First-principles data

Task: estimate the r2SCAN+rVV10 result for the reaction C2F3O2* + H2 → CF3COOH + H* at a full inhibitor layer of CF3COOH (bound by CF3COOH + OH* → C2O2F3* + H2O; 0.7 per nm²) on methylated a-SiO₂ slab modeling SiOCH, bearing 2.8 Si-CH₃ groups and 1.4 OH groups per nm² (lateral cell area: 1.45 nm²) (remark: this method missed its lab check on layers' densities and losses; one patch of a glass that a learned potential made; the slab may have a lower form).
Answer: activation barrier from the adsorbed state 1.81 eV, saddle-point energy relative to the isolated reactants 1.73 eV, reaction energy to the adsorbed products, relative to the separated reactants 0.71 eV, E(separated products) − E(separated reactants) 1.11 eV and gaseous product desorption energy 0.40 eV

Task: estimate the HSE06-D3(BJ)//r2SCAN+rVV10 with a CCSD(T) cluster correction result for the etch step (*O)(*Si)(*SiF)SiF + HF(g) → (*Si)(*SiF)SiF2···*OH (HF adding across the Si-O back bond; O inserted in one of its back bonds) on Si(100)-(2×1):F with one F per dimer atom (periodic slab with a lateral area of 1.18 nm²) (remark: r2SCAN+rVV10 missed its lab check on barriers).
Answer: activation energy from the adsorbed state 1.35 eV, ΔE_TS vs. isolated reactants 1.01 eV and energy barrier for the reverse reaction 0.50 eV

Q: What does rev-vdW-DF2//r2SCAN+rVV10 give for the reaction B2H6(g) → BH3* + BH3(g) (dissociative adsorption; one BH3 stays on the Ge atom) at the two atoms of one dimer (bare Ge and bare Si) on hydrogen-passivated (2×1) reconstruction of the germanium (001) surface, outside the reaction site (2.56 nm² slab cell) (remark: r2SCAN+rVV10 missed its lab check on barriers; the products lie above the transition state; the saddle covers only part of the step)?
A: The activation energy from the adsorbed state is 0.28 eV, the energy of the transition state above the separated reactants is 0.03 eV and the overall energy barrier including desorption (largest rise from any state to a later one) is 0.71 eV.

Task: estimate the rev-vdW-DF2//r2SCAN+rVV10 result for the reaction SiMe3(NEt2) → C7H18NSi* + H* (by C-H scission; SiMe3(NEt2) = (diethylamino)trimethylsilane) on clean Cu(111) (lateral cell area: 0.88 nm²) (remark: r2SCAN+rVV10 missed its lab check on barriers).
Answer: activation barrier from the adsorbed state 0.66 eV and saddle-point energy relative to the isolated reactants -0.01 eV

Task: estimate the rev-vdW-DF2//r2SCAN+rVV10 result for the reaction SiH2Cl2(g) + H* → SiH2Cl* + HCl(g) (exchange with a surface group; the two bonds swap partners) at a surface Ge atom on H-covered Ge(001)-2×1 (2.56 nm² cell) (remark: not checked against measurements).
Answer: activation energy from the adsorbed state 1.53 eV, energy of the transition state above the separated reactants 1.27 eV, activation energy of the reverse reaction starting from the adsorbed products 1.01 eV and overall energy barrier including desorption (largest rise from any state to a later one) 1.53 eV

Task: estimate the optB88-vdW//r2SCAN+rVV10 result for the reaction [C5H7O2]* + Ru(PhEt)(Et-chd) → [C5H7O2]Ru(PhEt)* + Et-chd (Ru(PhEt)(Et-chd) = (1-ethyl-1,4-cyclohexadiene)(ethylbenzene)ruthenium) at a full inhibitor layer of acetylacetone (enol) (bound by Hacac → C5H7O2* + ½ H2; 3.4 per nm²), less one molecule per cell, on clean TiN(100) surface (lateral cell area: 1.78 nm²) (remark: not checked against measurements; a higher saddle may lie on the way; from a constrained structure, not a true saddle; its electronic state is in doubt).
Answer: activation barrier from the adsorbed state 2.25 eV

Q: What does RPBE//r2SCAN+rVV10 give for the reaction N2(g) → N2* (addition to dangling bonds; one N atom bonds to each site) at an atom of a step's edge and a top atom bonded to it (bare Si and bare C) on stepped (000-1) surface of 4H-SiC (bilayer step height), all other surface sites capped by H (2.62 nm² slab cell) (remark: r2SCAN+rVV10 missed its lab check on barriers)?
A: The activation energy from the adsorbed state is 1.29 eV, the energy of the transition state above the separated reactants is 1.40 eV, the activation energy for the back reaction is 0.10 eV and the overall energy barrier (largest rise from any state to a later one) is 1.40 eV.

Q: What does r2SCAN+rVV10 give for the ligand transfer F* + SiHCl(CH3)2 → Cl* + SiHF(CH3)2, which hands Cl to a top Al atom (originally bonded to 5 F) on amorphous AlF₃ (lateral cell area of 1.39 nm²) (remark: this method missed its lab check on barriers; a higher saddle may lie on the way; one site of one small amorphous model; the barrier may be largely the molecule's release from another site)?
A: The activation energy from the adsorbed state is 1.35 eV, the ΔE_TS (relative to the separated reactants) is 0.19 eV and the E_a,rev (from the adsorbed products) is 0.71 eV.